Calculated properties

Q: What does HSE06 at r2SCAN's lattice give for the hydrogen-vacancy pair (H$_{\mathrm{i}}$–V$_{\mathrm{Sc}}$) in bixbyite scandium oxide (charge -2, C1 symmetry, local vibrational mode: the 2nd highest of 3, a bend or wag of H across its bond to O)?
A: The harmonic frequency is 949 1/cm.

Q: What does r2SCAN+rVV10 give for a slab model of the monoclinic HfO$_{2}$ (101) surface (P21/c, free-standing, 8 cation layers) (with 3 H2O taken up on each face per 41 Å² cell) (remark: not checked against measurements)?
A: The interlayer spacing between cation layers 1 and 2 (numbered from the surface, averaged over both faces) is 1.587 Å, the interlayer spacing between cation layers 2 and 3 (numbered from the surface, averaged over both faces) is 1.726 Å, the interlayer spacing between cation layers 3 and 4 (numbered from the surface, averaged over both faces) is 1.664 Å and the interlayer spacing between cation layers 4 and 5 (numbered from the surface, averaged over both faces) is 1.694 Å.

Q: What does CCSD(T)//ωB97X-D3(BJ) give for the vapor-phase ligand metathesis of SiHCl$_{3}$ with BBr$_{3}$ giving SiHBrCl$_{2}$ and BBr$_{2}$Cl (remark: not checked against measurements)?
A: The ΔH$_{r}$(T = 298 K) is -2.5 kJ mol⁻¹.

Task: estimate the r2SCAN+rVV10 result for RuO$_{4}$ on Si(111) terminated by one Cl atom per surface Si atom (coverage 0.87 per nm², intact) (remark: at best metastable, as a reacted form is lower in r2SCAN+rVV10).
Answer: adsorbate charge state from Bader charge analysis (net charge, electron gain negative) -0.02 e and vacuum energy level shift on adsorption 0.05 eV

Task: estimate the DFT (r2SCAN) result for a Zn atom (bonded to 3 O; to 4 O without the defect; 3.00 Å from the defect) at interstitial H (charge -1; as H on metal; nearest metals Zn at 1.6 Å, Zn at 1.8 Å, Zn at 3.0 Å, Zn at 3.0 Å and Zn at 3.2 Å) in amorphous oxide of Ga and Zn in the atomic ratio 1:5 (remark: such values missed their lab check; a learned potential made the glass; usually not the lowest form at this charge).
Answer: C_Q(⁶⁷Zn) 50.3 MHz and η$_{Q}$ 0.22

Task: estimate the r2SCAN+rVV10 result for the band of the bend of CH bonded to two C and Ru (the 5th highest in wavenumber of 5 such; 3 modes per cell) at the reacting site after the step Ru(EtCp)2 → C14H17Ru* + H* (Ru(EtCp)2 dissociates at a C-H bond of an ethyl's CH3) on bare Ir(111) surface (1.0 nm² cell) (remark: the product may have lower forms).
Answer: portion of the band attributable to the stated motion 77 %

Task: estimate the DFT (r2SCAN) result for an O atom (bonded to 1 In and 2 Ga; 3.08 Å from the defect) at an O vacancy holding two H (charge 0; as two H on metals; the missing O was bonded to 1 In and 2 Ga; nearest metals Ga at 2.0 Å, Ga at 2.2 Å, In at 2.3 Å, Ga at 2.8 Å and Ga at 3.5 Å) in amorphous oxide of In and Ga in the atomic ratio 1:2 (remark: such values missed their lab check; a learned potential made the glass; the sign means little, as η is near 1).
Answer: ¹⁷O quadrupole coupling constant (C_Q) 2.14 MHz and η$_{Q}$ 0.91

Q: What does rev-vdW-DF2 give for the band of the Ga-O stretch of O bonded to Ga and Zn (mixed with the motion of the slab's own bonds; Zn-O stretch of O bonded to Ga and Zn; one mode per cell) at the reacting site after the step O-H* + O-ZnEt* → (O)2Zn* + C2H6 (earlier: ZnEt2 binds at O-H and loses Et as C2H6) on amorphous InGaZnO4 with 6.9 OH per nm² (1.2 nm² cell) (remark: not checked against measurements; one small patch, and a learned potential made the glass; the product may have lower forms)?
A: The per-cell infrared absorption intensity for light polarized normal to the surface is 22 km/mol.

Task: estimate the DFT (PBEsol) result for the band of the C-H stretch of CH3 bonded to C (the higher in wavenumber of 2 such; one mode per cell) at the reacting site before the step Et* + H* → C2H6 (earlier: C2H6 dissociates at a bond to H) on bare Mo(110) (1.1 nm² cell).
Answer: mean bond distance of the stretching bonds 1.101 Å

Task: estimate the rev-vdW-DF2 result for the band of the Si-O stretch of OH bonded to Si (mixed with the motion of the slab's own bonds; 4 modes per cell) at the reacting site before the step Mg-O-H* + HfCl4 → Mg-O-HfCl3* + HCl (earlier: MgCp2 binds at O-H and loses Cp as CpH, then H2O replaces the grafted group's Cp with OH, releasing CpH) on α-cristobalite SiO$_{2}$(101) slab bearing 4.9 single silanols (≡Si-OH) per square nanometer of surface (1.6 nm² cell) (remark: such values missed their lab check in r2SCAN+rVV10; other bonds also changed, which the equation doesn't show).
Answer: harmonic vibrational frequency (intensity-weighted average) 876 1/cm

Q: What does DFT-LDA give for centrosymmetric tetragonal P42/nmc HfO$_{2}$ with S on 6.25% of the anion positions (stress-free, Hf32O60S4 cell) (remark: not checked against measurements; the tetragonal cell is distorted, and is tetragonal only on average)?
A: The shortest pseudocubic lattice parameter is 5.092 Å, the middle pseudocubic lattice parameter is 5.100 Å and the maximum pseudocubic lattice parameter is 5.213 Å.

Task: estimate the hybrid DFT (HSE06) result for Sc on Al's site next to a vacancy of Al in wurtzite AlN (P63mc) (charge -2, spin 1/2, about C1 symmetry, nucleus: Al with 4 N at 1.88 to 1.90 Å, 4.6 Å from the atom with the most spin) (remark: the isotropic part lacks core polarization).
Answer: ²⁷Al isotropic hyperfine coupling constant 5.34 MHz and ²⁷Al anisotropic hyperfine constant b (A∥ = a + 2b) 1.06 MHz

Task: estimate the transition-state theory on r2SCAN+rVV10 with RPBE's prefactor result for one adsorbed Au atom on a (111)-oriented Ni substrate compressed by 1.5% along both in-plane directions (remark: not checked against measurements).
Answer: rate constant k$_{hop}$(25 °C) per path, easiest direction 3.3e+10 s⁻¹

Q: What does ωB97M-V//ωB97X-D3(BJ) give for the reactant-side complex (gas-phase protolysis, RuCl4 + N2H4 → Ru(NH2NH)Cl3 + HCl) (singlet) (remark: not checked against measurements; a ground state's spin is unsure)?
A: The enthalpy change from the free reactants at 298 K is -125.7 kJ mol⁻¹.

Task: estimate the RPBE result for F segregating to the (21$\bar{3}$1) twin boundary of hexagonal close-packed Ru (one solute atom per 0.93 nm²) (remark: only its sign in r2SCAN was checked against measurements).
Answer: Rice-Wang change in work of separation per solute atom, solute left in its as-cleaved position (negative if embrittling) -3.28 eV

Q: What does ωB97M-V/SMD//B3LYP-D4 give for the aqueous oxidation of the Si-Ge bond of Si(GeH3)2(OH)-GeH3 (a cluster model of SiGe) by peracetic acid with HF (3 further explicit waters, etchant at 1 mol/L, its parts already together, multistep oxidation) (remark: this method missed its lab check; ωB97M-V's barriers for Ge and SiGe are far above those from measured etch rates)?
A: The largest free energy barrier at 25 °C measured from the reactants or any preceding minimum is 85.2 kJ mol⁻¹ and the log10 k (Eyring, per bond, k in s⁻¹, 25 °C, 1 M preassociated etchant) is -2.1.

Q: What does harmonic transition-state theory on RPBE//rev-vdW-DF2 give for the Pt(CH$_{3}$)$_{2}$(CO)$_{2}$* fragmentation step giving Pt(CH$_{3}$)$_{2}$(CO)* + CO* on an Pt(111) slab?
A: The log10(k$_{f}$/s⁻¹) at 200 °C is 12.3, the log10(k$_{f}$/s⁻¹) at 300 °C is 12.5, the log10(k$_{f}$/s⁻¹) at 400 °C is 12.6, the log10 of the reverse reaction rate per site in s⁻¹ at unit coverages and 300 °C is 9.2 and the log10 of the reactive sticking probability at 300 °C is 0.0.

Q: What does hybrid DFT (HSE06) give for hydrogen interstitial close to the amorphous HfO$_{2}$/amorphous In$_{2}$O$_{3}$ interface (0.9 Å into the amorphous In2O3 from interface 1, bonded to 1 O at charge +1, bonded to 1 In at charge -1, Fermi level at the VBM of amorphous In2O3, against H2 molecules) (remark: one site in one model; its depth differs with its charge; not checked against measurements)?
A: The formation energy for a defect charge of -1 is 3.75 eV.

Task: estimate the DFT (r2SCAN) result for an O atom (bonded to 3 Ga; to 3 Ga and 1 Zn without the defect; 2.34 Å from the defect) at an O vacancy (charge 0; the missing O was bonded to 1 Ga and 3 Zn; nearest metals Zn at 1.5 Å, Ga at 2.2 Å, Zn at 2.4 Å, Zn at 2.6 Å and Ga at 3.1 Å) in In-Ga-Zn oxide (amorphous, 1:3:6 metal atomic ratio) (remark: such values missed their lab check; a learned potential made the glass; it may ionize in a larger cell).
Answer: ¹⁷O quadrupole coupling constant (C_Q) 5.86 MHz and η$_{Q}$ 0.21

Task: estimate the PBEsol ΔSCF on r2SCAN+rVV10 geometries result for an N atom (bonded to 2 H and N, and to Ge of the surface) of intact adsorbed N2H4 on clean Ge(100)-p(2×2) with buckled dimers (coverage 0.78 per nm²) (remark: not checked against measurements).
Answer: N 1s core-level shift (CLS) from the line of N with bonds to 2 H and to N in gas-phase N$_{2}$H$_{4}$ 0.39 eV

Task: estimate the PBEsol ΔSCF on r2SCAN+rVV10 geometries result for a C atom (in a molecule with no bond to the surface; bonded to H, 2 C and Ru; one of 10 alike) of intact adsorbed RuCp2 on amorphous Al$_{2}$O$_{3}$ with 7.2 OH groups/nm² (coverage 0.90 per nm²) (remark: not checked against measurements; one small patch, and a learned potential made the glass; the surface is metastable, as it has a lower form).
Answer: core-level C 1s binding-energy shift (relative to C bonded to H, 2 C and Ru in gaseous RuCp2) -0.74 eV

Task: estimate the DFT (r2SCAN) result for the scandium-boron pair (Sc$_{\mathrm{Si}}$–B$_{\mathrm{C}}$) in 4H-silicon carbide (in its lowest form at each charge) (remark: the pair may not be bound; not checked against measurements).
Answer: trace of the relaxation volume tensor for q = -2, E$_{F}$ at the VBM 14.6 Å^3, relaxation volume in charge state -2 with the Fermi level at the conduction band minimum 13.9 Å^3, ∂E^f/∂ε$_{biax}$, (001) plane, tensile ε > 0, q = -2, E$_{F}$ = VBM -418 meV/% and rate of change of formation energy with axial tensile strain, stress applied along [100] only, charge -2, electron chemical potential at the valence band maximum -167 meV/%

Q: What does ωB97M-V/SMD//B3LYP-D4 give for the aqueous reaction S(O)2(OH)(OOH) + SiH3(GeH3) → H2SO4 + SiH2(OH)(GeH3) (undissociated molecules at 1 mol/L in pure water, no explicit solvent) (remark: checked against only a few measurements)?
A: The Δ$_{r}$G(25 °C) is -429.4 kJ mol⁻¹ and the Δ$_{r}$E (electronic) is -436.2 kJ mol⁻¹.

Task: estimate the HSE06 (relaxed in HSE06) result for fluorine incorporated in place of oxygen in an amorphous Ga-Zn-O network (Ga-to-Zn ratio of 2 to 1) (at an O site originally bonded to Ga at 1.84 Å, Ga at 1.88 Å, Zn at 1.96 Å, Fermi level at the conduction band minimum, against ½F2 and ½O2) (remark: a learned potential made the glass; not checked against measurements; one site in one model).
Answer: energy of formation for charge state -1 0.49 eV

Q: What does hybrid DFT (HSE06) give for a palladium interstitial defect (Pd$_{\mathrm{i}}$) in tetragonal lead titanate (P4mm) (remark: a lower state may be missing; a further charge may be stable; a charge may not be stable; this method missed its lab check)?
A: The highest stable charge state is 2 e.

Q: What does r2SCAN+rVV10 give for the reaction Sb(CH3)3(g) → Sb(CH3)2* + CH3* (dissociative adsorption) at the two atoms of one dimer (bare As and bare As) on pristine GaAs(001) c(4×4)β (the dimer is the middle one of its block, 1.28 nm² cell)?
A: The R(Sb-As) in the transition-state geometry, new bond is 5.06 Å, the R(C-As) in the transition-state geometry, new bond is 2.31 Å, the transition-state interatomic distance of the Sb–C bond broken in the reaction is 2.80 Å and the lower limit of the transition-state imaginary frequency is 546 1/cm.

Task: estimate the ωB97M-V/C-PCM//B3LYP-D4 result for H$_{3}$O⁺-assisted hydrolysis of Ga(OH)$_{2}$(H$_{2}$O)–NH$_{2}$ (a cluster mimicking GaN) at the Ga–N bond in water (3 further explicit waters, etchant at 1 mol/L, hydrolysis) (remark: this method missed its lab check; the change with temperature is unreliable; the metal has fewer neighbors than in many solids, so may react far more easily than its film; the metal may hold too few waters; ωB97M-V's barriers on metals are below measured ones).
Answer: base-10 logarithm of the per-bond Eyring rate in s⁻¹ at 80 °C and an etchant concentration of 1 mol L⁻¹ 5.4

Task: estimate the LAK on r2SCAN geometries result for an O atom (bonded to 2 In and 1 Zn; 3.87 Å from the defect) at interstitial H (charge -1; as H on metal; nearest metals In at 1.8 Å, In at 2.0 Å, Zn at 2.9 Å, Zn at 3.1 Å and In at 3.4 Å) in amorphous oxide of In and Zn in the atomic ratio 2:1 (remark: such values missed their lab check; a learned potential made the glass; usually not the lowest form at this charge).
Answer: ¹⁷O quadrupole coupling constant (C_Q) 3.40 MHz

Q: What does r2SCAN+rVV10//rev-vdW-DF2 give for solid Cr(C4H7)(C5H5)(CO)2 (C4H7 has SMILES C=C([CH2-])C) (molecular crystal, space group P21/c, 4 formula units per primitive cell) (remark: the same calculation in rev-vdW-DF2 missed its lab check on differences between like compounds; melting and decomposition are ignored)?
A: The base-10 logarithm of the vapor pressure in Pa at 25 °C is -1.8, the base-10 logarithm of the vapor pressure in Pa at 50 °C is -0.4, the base-10 logarithm of the vapor pressure in Pa at 100 °C is 1.7, the base-10 logarithm of the vapor pressure in Pa at 150 °C is 3.4 and the solid–vapour equilibrium temperature at 1 Torr is 384 K.

Q: What does DLPNO-CCSD(T)/CBS//B3LYP-D4 plus ωB97M-V/SMD solvation give for the reaction HF + SiF$_{3}$(CH$_{2}$NH$_{2}$) → CH$_{3}$(NH$_{2}$) + SiF$_{4}$ in aqueous solution (undissociated molecules at 1 mol/L in pure water, no explicit solvent) (remark: checked against only a few measurements; the continuum hydrates HF too weakly)?
A: The Δ$_{r}$G(25 °C) is -122.9 kJ mol⁻¹.

Q: What does r2SCAN with half a core hole give for an O atom (neighbours Ga at 1.85 Å (which has 4 O), Ga at 2.02 Å (4 O), Ga at 2.06 Å (5 O), Ga at 2.13 Å (6 O)) in amorphous oxide of Ga and Zn in the atomic ratio 5:1 (defect-free, quenched sample 8, 1 eV broadening, energy scale calibrated to ZnO's measured peak) (remark: such values missed their lab check; a learned potential made the glass)?
A: The rising-edge energy at 0.25 Mb in the O K-edge absorption spectrum is 533.19 eV, the O K-edge XAS centroid (528–548 eV) is 539.24 eV, the position of the 1st of 3 absorption peaks at the O K edge is 535.1 eV, the energy of the 2nd of 3 peaks in the O K-edge XANES is 539.1 eV and the O K-edge XAS peak energy E$_{peak}$ (3rd of 3) is 542.1 eV.

Q: What does binary-encounter-Bethe (BEB) theory on G0W0 levels//ωB97X-D3(BJ) give for gaseous AuMe3 (name: trimethylgold) (remark: not checked against measurements)?
A: The Maxwellian electron-impact ionization rate coefficient at T$_{e}$ = 2 eV is 5.4e-16 m³/s, the Maxwellian electron-impact ionization rate coefficient at T$_{e}$ = 3 eV is 4e-15 m³/s, the Maxwellian electron-impact ionization rate coefficient at T$_{e}$ = 5 eV is 2.5e-14 m³/s and the Maxwellian electron-impact ionization rate coefficient at T$_{e}$ = 10 eV is 1.2e-13 m³/s.